crystal  symmetry  case  method  result
periclase (MgO)  -  Hf on the Mg site, defect charge of +2  r2SCAN  d_Hf–O (6 nearest O) 2.07 angstrom; radial force constant kr between Hf and each of its 6 nearest O neighbours 7.4 eV/Å²
α-Al2O3  -  Hf on the Al site, defect charge of +1  r2SCAN  d_Hf–O (3 nearest O) 1.97 angstrom; radial force constant kr between Hf and each of its 3 nearest O neighbours 16.5 eV/Å²; 4th to 6th shortest Hf–O interatomic distance 2.11 angstrom; Hf–O stretching force constant for the 4th to 6th nearest O atoms 6.0 eV/Å²
bixbyite In2O3  Ia-3, #206  Hf on the In site, C2 site of the In sublattice, net charge +1  r2SCAN  d_Hf–O (2 nearest O) 2.05 angstrom; radial force constant kr between Hf and each of its 2 nearest O neighbours 7.5 eV/Å²; interatomic distance r(Hf–O) to the 3rd through 4th closest O atoms 2.08 angstrom; spring constant for stretching between hafnium and the 3rd to 4th closest oxygen atoms 6.8 eV/Å²; 5th to 6th shortest Hf–O interatomic distance 2.17 angstrom; Hf–O stretching force constant for the 5th to 6th nearest O atoms 3.3 eV/Å²
monoclinic HfO2  P21/c, #14  -  PBEsol  separation between hafnium and its 5th closest neighboring oxygen atom 2.15 angstrom; bond-stretching force constant k between Hf and its 5th closest O atom 3.5 eV/Å²; separation between hafnium and its 6th closest neighboring oxygen atom 2.22 angstrom; bond-stretching force constant k between Hf and its 6th closest O atom 0.3 eV/Å²; separation between hafnium and its 7th closest neighboring oxygen atom 2.22 angstrom; bond-stretching force constant k between Hf and its 7th closest O atom 1.7 eV/Å²